DFT results

crystal	space group	system	theory	remark	density of states within about 0.2 eV of the Fermi level [states/eV per atom]
tetragonal BiSbO4	P-4m2	at a pressure of 8 GPa	TPSS	doubtful	0.166